- prereaction complex for the ligand exchange NbH3Cl2(g) + BH3(g) → NbH4Cl(g) + BH2Cl(g), spin singlet: ωB97X-D3(BJ) Mayer bond order of the additional H–B bond between the two reactants 0.66, Hirshfeld charge of the first reactant fragment 0.07 e